Relaxed structures from a DFT study of the step AlMe3 → AlMe2* + Me* on Ru(0001), with a quarter layer of O in hcp hollows (2×2)

They can include metastable forms, forms that only their symmetry keeps from distorting, and reference structures, such as a clean host or a free molecule. Many lattices were held, and may come from another functional. Learned potentials proposed many of the starting structures, and made any amorphous part.

A slab (1 Al, 3 C, 9 H, 4 O and 64 Ru atoms), relaxed in r2SCAN+rVV10 with the first 32 atoms held:
81
Lattice="10.788 0 0 -5.394 9.3427 0 0 0 21" pbc="T T F"
Ru 0 1.557 4.75
Ru 2.697 1.557 4.75
Ru 5.394 1.557 4.75
Ru 8.091 1.557 4.75
Ru -1.348 3.893 4.75
Ru 1.349 3.893 4.75
Ru 4.046 3.893 4.75
Ru 6.743 3.893 4.75
Ru -2.697 6.229 4.75
Ru 0 6.229 4.75
Ru 2.697 6.229 4.75
Ru 5.394 6.229 4.75
Ru -4.045 8.564 4.75
Ru -1.348 8.564 4.75
Ru 1.349 8.564 4.75
Ru 4.046 8.564 4.75
Ru 1.349 0.779 6.876
Ru 4.045 0.779 6.876
Ru 6.743 0.779 6.876
Ru 9.44 0.779 6.876
Ru 0 3.114 6.876
Ru 2.697 3.114 6.876
Ru 5.394 3.114 6.876
Ru 8.091 3.114 6.876
Ru -1.348 5.45 6.876
Ru 1.349 5.45 6.876
Ru 4.046 5.45 6.876
Ru 6.743 5.45 6.876
Ru -2.697 7.786 6.876
Ru 0 7.786 6.876
Ru 2.697 7.786 6.876
Ru 5.394 7.786 6.876
Ru 2.7 1.523 9.017
Ru 5.396 1.55 8.972
Ru 8.095 1.523 9.009
Ru 0.008 1.554 8.97
Ru -1.322 3.912 9.009
Ru 1.324 3.91 9.03
Ru 4.067 3.91 9.027
Ru 6.722 3.89 8.979
Ru -2.678 6.244 8.957
Ru 0.006 6.197 9.02
Ru 2.703 6.219 8.968
Ru 5.388 6.205 9.019
Ru -4.032 8.581 9.022
Ru -1.361 8.587 9.011
Ru 1.374 8.572 9.02
Ru 4.033 8.561 9.023
Ru 8.092 3.126 10.998
Ru 6.723 5.399 11.028
Ru -0.012 7.786 11.014
Ru 6.844 0.725 11.104
Ru 9.343 0.739 11.086
Ru 2.699 3.104 11.06
Ru -0.025 3.229 11.104
Ru 5.411 3.202 11.087
Ru -1.296 5.425 11.138
Ru 1.264 5.412 11.122
Ru 4.122 5.393 11.125
Ru -2.691 7.828 11.081
Ru 5.413 7.775 11.11
Ru 2.687 7.868 11.106
Ru 1.432 0.746 11.15
Ru 3.979 0.739 11.169
O -0.081 1.596 12.233
O 5.495 1.585 12.25
O 2.692 6.223 12.265
O -2.763 6.27 12.482
C 2.714 1.645 12.883
H 2.718 2.774 13.039
H 4.943 8.678 13.013
H 1.824 1.293 13.416
H 3.591 1.286 13.436
Al 6.409 6.196 13.367
C 5.455 7.921 13.637
H -4.614 8.509 14.223
H 4.652 7.56 14.293
H 7.009 4.12 14.729
C 6.389 5.004 14.902
H 5.371 4.657 15.112
H 6.757 5.5 15.808

A slab (1 Al, 3 C, 9 H, 4 O and 64 Ru atoms), relaxed in rev-vdW-DF2 with the first 32 atoms held:
81
Lattice="10.788 0 0 -5.394 9.3427 0 0 0 21" pbc="T T F"
Ru 0 1.557 4.75
Ru 2.697 1.557 4.75
Ru 5.394 1.557 4.75
Ru 8.091 1.557 4.75
Ru -1.348 3.893 4.75
Ru 1.349 3.893 4.75
Ru 4.046 3.893 4.75
Ru 6.743 3.893 4.75
Ru -2.697 6.229 4.75
Ru 0 6.229 4.75
Ru 2.697 6.229 4.75
Ru 5.394 6.229 4.75
Ru -4.045 8.564 4.75
Ru -1.348 8.564 4.75
Ru 1.349 8.564 4.75
Ru 4.046 8.564 4.75
Ru 1.349 0.779 6.876
Ru 4.045 0.779 6.876
Ru 6.743 0.779 6.876
Ru 9.44 0.779 6.876
Ru 0 3.114 6.876
Ru 2.697 3.114 6.876
Ru 5.394 3.114 6.876
Ru 8.091 3.114 6.876
Ru -1.348 5.45 6.876
Ru 1.349 5.45 6.876
Ru 4.046 5.45 6.876
Ru 6.743 5.45 6.876
Ru -2.697 7.786 6.876
Ru 0 7.786 6.876
Ru 2.697 7.786 6.876
Ru 5.394 7.786 6.876
Ru 2.699 1.527 9.022
Ru 8.094 1.528 9.014
Ru 0.008 1.555 8.98
Ru 5.395 1.551 8.982
Ru -1.325 3.911 9.014
Ru 1.326 3.909 9.035
Ru 4.065 3.909 9.032
Ru 6.723 3.888 8.986
Ru -2.677 6.244 8.962
Ru 0.004 6.202 9.026
Ru 2.703 6.219 8.976
Ru 5.385 6.211 9.027
Ru -4.035 8.58 9.028
Ru -1.359 8.585 9.018
Ru 1.37 8.569 9.026
Ru 4.035 8.56 9.029
Ru 8.092 3.125 11.015
Ru 6.734 5.406 11.033
Ru -0.011 7.786 11.032
Ru 6.841 0.727 11.116
Ru 9.346 0.744 11.097
Ru 2.699 3.107 11.077
Ru -0.024 3.227 11.116
Ru 5.411 3.2 11.1
Ru -1.307 5.43 11.148
Ru 1.273 5.416 11.133
Ru 4.115 5.396 11.139
Ru -2.692 7.822 11.094
Ru 5.41 7.775 11.131
Ru 2.686 7.864 11.119
Ru 1.429 0.75 11.161
Ru 3.985 0.742 11.177
O -0.085 1.6 12.26
O 5.499 1.587 12.279
O 2.69 6.227 12.301
O -2.765 6.273 12.509
C 2.712 1.64 12.895
H 4.911 8.69 13.024
H 2.72 2.779 13.059
H 1.816 1.287 13.437
H 3.595 1.273 13.449
Al 6.367 6.173 13.382
C 5.424 7.921 13.649
H -4.636 8.503 14.244
H 4.607 7.556 14.302
H 6.977 4.084 14.743
C 6.351 4.973 14.927
H 5.325 4.624 15.135
H 6.725 5.475 15.836

A slab (1 Al, 3 C, 9 H, 4 O and 64 Ru atoms), relaxed in PBEsol with the first 32 atoms held:
81
Lattice="10.788 0 0 -5.394 9.3427 0 0 0 21" pbc="T T F"
Ru 0 1.557 4.75
Ru 2.697 1.557 4.75
Ru 5.394 1.557 4.75
Ru 8.091 1.557 4.75
Ru -1.348 3.893 4.75
Ru 1.349 3.893 4.75
Ru 4.046 3.893 4.75
Ru 6.743 3.893 4.75
Ru -2.697 6.229 4.75
Ru 0 6.229 4.75
Ru 2.697 6.229 4.75
Ru 5.394 6.229 4.75
Ru -4.045 8.564 4.75
Ru -1.348 8.564 4.75
Ru 1.349 8.564 4.75
Ru 4.046 8.564 4.75
Ru 1.349 0.779 6.876
Ru 4.045 0.779 6.876
Ru 6.743 0.779 6.876
Ru 9.44 0.779 6.876
Ru 0 3.114 6.876
Ru 2.697 3.114 6.876
Ru 5.394 3.114 6.876
Ru 8.091 3.114 6.876
Ru -1.348 5.45 6.876
Ru 1.349 5.45 6.876
Ru 4.046 5.45 6.876
Ru 6.743 5.45 6.876
Ru -2.697 7.786 6.876
Ru 0 7.786 6.876
Ru 2.697 7.786 6.876
Ru 5.394 7.786 6.876
Ru -2.677 6.245 8.939
Ru 2.701 1.524 8.99
Ru 8.095 1.525 8.987
Ru 0.008 1.555 8.955
Ru 5.395 1.551 8.957
Ru -1.323 3.912 8.988
Ru 1.324 3.911 9.007
Ru 4.069 3.911 9.006
Ru 6.722 3.888 8.96
Ru 0.005 6.2 9
Ru 2.703 6.219 8.954
Ru 5.387 6.208 9.001
Ru -4.034 8.58 9.003
Ru -1.36 8.586 8.994
Ru 1.372 8.571 8.998
Ru 4.036 8.56 9.004
Ru 9.343 0.745 11.048
Ru 2.7 3.108 11.028
Ru 8.093 3.125 10.966
Ru 6.733 5.398 10.991
Ru -2.691 7.823 11.047
Ru -0.011 7.787 10.983
Ru 3.981 0.743 11.127
Ru 6.84 0.728 11.064
Ru 1.428 0.751 11.109
Ru -0.025 3.23 11.066
Ru 5.413 3.201 11.052
Ru -1.305 5.432 11.094
Ru 1.271 5.415 11.082
Ru 4.115 5.397 11.091
Ru 5.411 7.774 11.093
Ru 2.685 7.868 11.069
O -0.083 1.604 12.186
O 5.496 1.584 12.204
O 2.685 6.23 12.221
O -2.752 6.271 12.427
C 2.719 1.648 12.769
H 2.711 2.8 12.943
H 4.83 8.767 12.93
H 1.82 1.291 13.316
Al 6.361 6.228 13.282
H 3.599 1.3 13.35
C 5.393 7.977 13.489
H -4.65 8.54 14.084
H 4.615 7.556 14.157
H 6.976 4.293 14.847
C 6.377 5.213 14.946
H 5.352 4.922 15.234
H 6.8 5.811 15.773
